DFT results

Task: estimate the rev-vdW-DF2 result for CH3C(O)2CHC(CH2)O(ads) → CH3C(O)2CHC(CH)O(ads) + H(ads) on the Rh(100) surface (remark: not checked against measurements).
Answer: ΔE of reaction with adsorbates at infinite separation 0.29 eV

Task: estimate the rev-vdW-DF2 result for the reaction AlH2F* → AlH2* + F* on Al-terminated Ni2Al3(10-11) (remark: this method puts whole depositions too far uphill).
Answer: ΔE of reaction with adsorbates at infinite separation 0.07 eV

Task: estimate the RPBE//rev-vdW-DF2 result for the reaction Ni(tmeda)Cl* → Ni(tmeda)* + Cl* on Ni/Si-terminated NiSi(010) (axes b < a < c) (tmeda: tetramethylethylenediamine) (remark: this method puts whole depositions too far uphill; may include a sideways shift of the top layer, which this method favours).
Answer: ΔE of reaction with adsorbates at infinite separation -0.34 eV

Task: estimate the RPBE//rev-vdW-DF2 result for the reaction Ru(chd)* → Ru* + chd* on Al/Ru-terminated RuAl(110) (chd: 1,3-cyclohexadiene) (remark: this method puts whole depositions too far uphill).
Answer: ΔE of reaction with adsorbates at infinite separation 0.66 eV

Task: estimate the RPBE//rev-vdW-DF2 result for the reaction Hf(HN(CH3)2)(N(CH3)2)2Cp(NH)* → Hf(N(CH3)2)2Cp(NH)* + HN(CH3)2* on Hf/N-terminated HfN(100) (remark: this method puts whole depositions too far uphill).
Answer: ΔE of reaction with adsorbates at infinite separation -0.72 eV

Q: What does r2SCAN+rVV10//rev-vdW-DF2 give for the reaction MoBr3* → MoBr2* + Br* on Si-terminated Mo5Si3(110) (remark: this method puts whole depositions too far uphill)?
A: The ΔE of reaction with adsorbates at infinite separation is -0.41 eV.

Task: estimate the rev-vdW-DF2//r2SCAN+rVV10 result for the etch step (*Si)GeCl3 + H(g) → *Si• + GeHCl3(g) (H• breaking the last Ge-Si back bond, from the Ge side; once the site has reacted with 2 Cl2) on Si0.5Ge0.5(100)-2×1 capped with one Cl per dimer atom (at a site where one Ge atom starts bonded to Cl at 2.17, Cl at 2.17, Cl at 2.17, Si at 2.52 Å, 1.22 nm² cell) (remark: not checked against measurements; includes the strain of a crowded layer; one random arrangement of the alloy; other bonds change too).
Answer: net reaction energy including product desorption, relative to the separated reactants -3.02 eV

Q: What does RPBE//rev-vdW-DF2 give for the reaction HCOOH* → COOH* + H* on Ir(100) (remark: not checked against measurements)?
A: The ΔE of reaction with adsorbates at infinite separation is -0.80 eV.

Task: estimate the RPBE//r2SCAN+rVV10 result for the reaction O-SiH(NMe2)2* + H2O → O-SiH(NMe2)(OH)* + HNMe2 (co-reactant's ligand exchange; following O-H* + SiH(NMe2)3 → O-SiH(NMe2)2* + HNMe2; the grafted Si is bonded to one O of the surface) on hydroxylated monoclinic HfO2(-111), with 2.3 terminal OH and 2.3 bridging OH per nm² (1.31 nm² cell) (remark: not checked against measurements; the by-product is still bonded).
Answer: ΔE (separated reactants → adsorbed products, before desorption) 0.12 eV

Q: What does rev-vdW-DF2 give for the reaction Ni(CH2CHCH2)(Cp)* → Ni(cyclo[CCHCHCHCH])(CH2CHCH2)* + H* on Al/Ni-terminated NiAl(110) precovered with 12.8 Al per nm² (0.94 nm² cell) (remark: this method puts whole depositions too far uphill; the surface itself rearranges; an adsorbate's ring lies on the surface, and has nearly left its metal; an adsorbed state may be short-lived)?
A: The ΔE of reaction with adsorbates at infinite separation is 0.01 eV.

Task: estimate the RPBE//rev-vdW-DF2 result for the reaction Hf(CH3)2* → Hf(CH3)* + CH3* on Si-terminated HfSi(210) (axes b < c < a) (remark: this method puts whole depositions too far uphill).
Answer: ΔE of reaction with adsorbates at infinite separation 1.17 eV

Q: What does r2SCAN+rVV10//rev-vdW-DF2 give for the reaction SiH3Cl* → SiH3* + Cl* on Si-terminated NbSi2(10-12) precovered with 13.7 Si per nm² (1.53 nm² cell) (remark: not checked against measurements; the surface itself rearranges; the layer has a lower arrangement that the search missed)?
A: The ΔE of reaction with adsorbates at infinite separation is -1.14 eV.

Q: What does r2SCAN+rVV10//rev-vdW-DF2 give for the surface reaction SiHCl3(ad) → SiCl3(ad) + H(ad) on the Si termination of tetragonal WSi2(112) in the presence of preadsorbed Si (14.5 atoms per nm²) (1.24 nm² cell) (remark: not checked against measurements; an adsorbed state may be short-lived; the surface itself rearranges; the search may have missed a lower arrangement of the layer)?
A: The ΔE of reaction with adsorbates at infinite separation is -1.62 eV.

Q: What does RPBE//rev-vdW-DF2 give for the elementary step SiH3CH3* → SiH2CH3* + H* on CoSi2(111) (Si termination) with CO pre-adsorbed at 3.6 per nm² (1.12 nm² cell) (remark: not checked against measurements)?
A: The ΔE of reaction with adsorbates at infinite separation is -0.18 eV.

Q: What does optB88-vdW//rev-vdW-DF2 give for CH3CH2OH(ad) → CH2CH2OH(ad) + H(ad) on Cp/Ru(0001) (Cp precoverage 1.9 × 10¹⁴ cm⁻²) (1.59 nm² cell) (remark: not checked against measurements)?
A: The ΔE of reaction with adsorbates at infinite separation is -0.06 eV.

Q: What does PBE0-D3(BJ) on r2SCAN+rVV10 geometries give for the reaction Si-O + CH3OH → Si-OCH3 + H-O of one molecule with one Si-O bond in amorphous carbon-doped silicon oxide (SiCOH) with a methyl/Si molar ratio of one third (represented by Si30C10O55H30) (lowest found in a search over such bonds) (remark: the same calculation in r2SCAN+rVV10 missed its lab check on reaction energies; the glass is a bond-switching model)?
A: The reaction energy relative to the gas-phase molecule and the pristine glass (negative = exothermic) is -0.78 eV.

Q: What does rev-vdW-DF2 give for the surface reaction SiHBr2(a) → SiBr2(a) + H(a) on the Si termination of hexagonal MoSi2(10-11) (remark: not checked against measurements; the surface itself rearranges; a bond is so stretched that an adsorbate may be little more than its pieces)?
A: The ΔE of reaction with adsorbates at infinite separation is -0.45 eV.

Q: What does RPBE//r2SCAN+rVV10 give for the etch step Cl(g) → Cl (on its neighbour Si), with none of the surface's bonds parted (the first reaction of Cl• near the Si-Si back bond of (*Si)2(*SiCl)SiCl; doped with As; As in place of a subsurface Si, two bonds from the site) on dimer-reconstructed Si(100)-(2×1) surface with each dimer atom capped by one Cl (1.18 nm² cell) (remark: not checked against measurements; the product is barely a minimum; without the halogen atom's spin-orbit coupling)?
A: The reaction energy referenced to the separated reactants is -1.97 eV.

Task: estimate the r2SCAN+rVV10//rev-vdW-DF2 result for the reaction Zn(C2H5)2* → Zn(C2H5)* + C2H5* on Pt(111) (remark: this method puts whole depositions too far uphill).
Answer: ΔE of reaction with adsorbates at infinite separation -1.42 eV

Task: estimate the optB88-vdW//rev-vdW-DF2 result for the reaction Al(CH3)3Cl* → Al(CH3)3* + Cl* on Al/Cu-terminated θ-CuAl2(101) (remark: this method puts whole depositions too far uphill).
Answer: ΔE of reaction with adsorbates at infinite separation -0.24 eV

Q: What does rev-vdW-DF2 give for the reaction HCOOH* → COOH* + H* on Mo(110) precovered with 10.7 CO per nm² (1.12 nm² cell) (remark: not checked against measurements)?
A: The ΔE of reaction with adsorbates at infinite separation is -0.32 eV.

Q: What does RPBE//r2SCAN+rVV10 give for the ligand transfer F* + SiHCl(CH3)2 → Cl* + SiHF(CH3)2, which hands Cl to a top Ga atom (originally bonded to 3 N and 3 F) on GaN(0001) with three F for every four top Ga atoms (1.40 nm² cell) (remark: not checked against measurements; other bonds change too; the polar slab has an unscreened field)?
A: The net reaction energy including product desorption, relative to the separated reactants is -0.37 eV and the product desorption energy is 0.04 eV.

Task: estimate the PBE0-D3(BJ) on r2SCAN+rVV10 geometries result for the reaction Si-O + CH3OH → Si-OCH3 + H-O of one molecule with one Si-O bond in porous organosilicate glass (SiCOH) with a CH3:Si ratio of 2:3 (Si27C18O45H54 model) (at one 1.61 Å bond picked for a low transition state, with the attacked Si bonded to 4 O, and the leaving O to 2 Si at an angle of 148° to the bond) (remark: the same calculation in r2SCAN+rVV10 missed its lab check on reaction energies; the glass is a bond-switching model).
Answer: reaction energy relative to the gas-phase molecule and the pristine glass (negative = exothermic) -0.19 eV

Q: What does optB88-vdW//rev-vdW-DF2 give for the loss of one F atom from adsorbed SiF2CH3 to the Si/Ti-terminated Ti5Si3(0001) surface, leaving SiFCH3* and F* (remark: not checked against measurements; the program warned about an electronic state)?
A: The ΔE of reaction with adsorbates at infinite separation is -0.76 eV.

Q: What does r2SCAN+rVV10 give for the reaction Hf-O + H2 → Hf-H + H-O of one molecule with one Hf-O bond in Hf2Si2O5N2 (amorphous) (at one 2.11 Å bond picked as typical, with the attacked Hf bonded to 4 O and 2 N, and the leaving O to 1 Si and 2 Hf at angles of 97° and 100° to the bond) (remark: this method missed its lab check on reaction energies; a learned potential made the glass; other bonds change too; the search is unsure in glasses with a metal; the search may have missed a lower form)?
A: The reaction energy relative to the gas-phase molecule and the pristine glass (negative = exothermic) is 2.35 eV.

Task: estimate the rev-vdW-DF2 result for the reaction SiH3Cl* → SiH3* + Cl* on Si-terminated PtSi(011) (axes b < a < c) precovered with 3.8 CH2CHCH2 per nm² (1.58 nm² cell) (remark: not checked against measurements).
Answer: ΔE of reaction with adsorbates at infinite separation -0.72 eV